DFT results

HSE12 run on HgCd3STe3 (space group P3m1, trigonal) finished: calculated band gap Eg = 0.92 eV
OFR2 run on tetragonal AgInSe2 (remark: doubtful: the gap is so narrow that the bands may be crossed or inverted) finished: calculated band gap Eg = 0.10 eV [expt.: band gap = 1.24 eV (chalcopyrite, 300 K)]
PBEsol run on TiSiC2 (space group P-4m2, tetragonal), [100] axis strained uniaxially by +2.4% finished: calculated band gap Eg = 0.48 eV
HSE06 run on CsKLi2ZrSe4 (space group P2, monoclinic) finished: calculated band gap Eg = 3.36 eV
HISS run on MoAs2 (space group C2/m, monoclinic), biaxial ε∥ = -0.8%, (001) plane finished: calculated band gap Eg = 0.00 eV [expt.: unstrained MoAs2 (C2/m): band gap = 0 eV (a metal, no gap)]
HSE12s run on Ti2FeIr2PdAl2 (space group P-4m2, tetragonal), +2% equibiaxial strain in (001), other strain components zero finished: calculated band gap Eg = 0.00 eV
TASK run on MgCdZn4S6 (space group P3m1, trigonal) finished: calculated band gap Eg = 3.37 eV
GW (G0W0 from HSE06) run on NaNbO2 (space group R3m, rhombohedral) finished: calculated band gap Eg = 2.52 eV
HSE06 run on InCuHgSiS4 (space group I-4, tetragonal) finished: calculated band gap Eg = 0.00 eV
r2SCAN run on GeS2 (space group Fdd2, orthorhombic) finished: calculated band gap Eg = 2.82 eV [expt.: GeS2 (amorphous): optical gap = 3.07 eV]
HSE06 run on CsK2Na2H5 (space group C2/m, monoclinic) finished: calculated band gap Eg = 3.57 eV
HSE06 run on In6NP4As (space group R3, rhombohedral) finished: calculated band gap Eg = 0.45 eV
HSE06 run on Ba3SSe2 (space group P-3m1, trigonal) finished: calculated band gap Eg = 2.91 eV
HSE06+D3(BJ) run on Hf2Se3Te (space group P3m1), -2.25% uniaxial strain along [1-100] finished: calculated band gap Eg = 0.00 eV
r²SCANh run on Na2AlGaS4 (space group I-42m, tetragonal), in the Na2AlGaSe4 lattice finished: calculated band gap Eg = 3.60 eV
HSE06 run on YRh4P3 (space group P4/mmm, tetragonal), in the CaRh4P3 lattice finished: calculated band gap Eg = 0.00 eV